First-principles data

LiCu3 (space group Pmmn) | r²SCAN | shear modulus of elasticity 40 GPa | Young's modulus 106 GPa
Ta4FeSiB2 (space group I4/mcm), (103) surface | r²SCAN | surface energy σ 3.3 J/m2